First-principles data

UCr₄C₄ (I4/m) by DFT-r2SCAN → crystallographic density D_x 8.39 g/cm^3, cohesive energy E_c 5.68 eV per atom, DOS(E_F) 0.372 per eV per atom
RbLiIn₂F₆ (R3m) by DFT-HSE06 → calculated direct band gap 4.70 eV, calculated E_gap with SO coupling 4.41 eV
Nd₂NiO₄ (P4₂/ncm), point defect Va_Ni× by r2SCAN+U (remark: 4f moments left out) → change in total cell magnetization due to one vacancy 0.00 Bohr magnetons
ZnAl₂SiN₄ (Pmc2₁) by DFT-r2SCAN → heat of formation -1.30 eV per atom